LiAgAl₂S₄ (I4̄), As atom occupying a S lattice site, 1/16 substitution by PBEsol -> substitution energy 2.68 eV
Fr₂Ag₂HfSe₄ (C2), Hg atom occupying an Ag lattice site (site 1 of 2), 1/8 substitution by HSE06 -> theoretical widest gap near the Fermi level 1.296 eV, theoretical gap between filled and empty levels 0.423 eV, net spin moment of the cell 1 μB, largest spin moment on one atom 0.217 μB
orthorhombic neptunium (001) surface, 3.5 Å thick film by r2SCAN -> surface energy 2.44 J/m2
Sr₂SnI₆ (R3̄m), Bi atom occupying a Sn lattice site, 1/4 substitution by LDA (remark: doubtful: the moment doesn't fit the electron count, so bands are partly filled on this k-mesh) -> theoretical widest gap near the Fermi level 1.297 eV, theoretical gap between filled and empty levels 0.000 eV
Mn₂FeGeN (I4/mcm) by PBEsol -> lattice constant a 5.199 Å, lattice constant c 7.480 Å
ZnTiO3 (P-1), (100) surface, 9.9 Å film by TM -> theoretical smallest direct gap 3.427 eV [measured: bulk ZnTiO3 (R-3): band gap 3.1 eV]
BaSe₂S (P4̄2₁m), Ca atom occupying a Ba lattice site, 1/8 substitution by PET-MAD-S 1.6 (machine-learned potential) -> substitution energy 0.96 eV
Ti₂Rh₆B (111) surface (Fm3̄m), 18.0 Å thick film by BLYP (remark: doubtful: it includes the strain energy of another functional's geometry) -> surface energy 1.81 J/m2
Mg₂InVO₆ (R3), neutral In vacancy, 40-atom cell, μ_i = μ_i(pure element) by PBEsol -> formation energy 7.11 eV
CrB-type YGe (100) surface (Cmcm), 10.6 Å thick film by optPBE-vdW (remark: doubtful: it includes the strain energy of another functional's geometry) -> surface energy 1.59 J/m2
RhCo₅Ni₂ (100) surface (Pmmn), 4.0 Å thick film by PBEsol -> work function 5.12 eV
Ca₂IrPd₃Ga₄ (C222), Al atom occupying a Ga lattice site (site 1 of 3), 1/12 substitution by MACE-MPA-0 (machine-learned potential) -> substitution energy -0.17 eV
CdSnPAs (P1), neutral P vacancy, 32-atom cell by r2SCAN (remark: doubtful: the moment doesn't fit the electron count, so bands are partly filled on this k-mesh) -> net spin moment of the cell 0.833 μB, largest spin moment on one atom 0.091 μB
Ta₂Cr₂O₁₁ (R3̄m) by r²SCAN+rVV10 -> formation energy -2.38 eV/atom
Ir₃Ni₃GeSi₅ (Pmm2) by MACE-MPA-0 (machine-learned potential) -> shear modulus (Hill average) 63.81 GPa, Young's modulus (Hill average) 170.4 GPa, highest zone-centre vibration of the computed cell 346.9 cm⁻¹, Poisson's ratio (Hill average) 0.335, longitudinal speed of sound in a polycrystal 4.994 km/s, transverse speed of sound in a polycrystal 2.486 km/s
chalcopyrite zinc germanium diarsenide (I4̄2d) by HSE06 -> theoretical widest gap near the Fermi level 1.118 eV, theoretical gap between filled and empty levels 1.118 eV [measured: band gap 1.15 eV (chalcopyrite, 300 K)]